{"compound": "ordered Ga0.25Al0.75P0.75As0.25", "space_group": "Cm", "system": "biaxially strained by +2% in the (001) plane", "method": "PET-MAD-S 1.6+D3(BJ) (machine-learned potential)", "energy relative to the unstrained cell [meV/atom]": 7.116, "mean in-plane stress, positive in tension [GPa]": 2.694}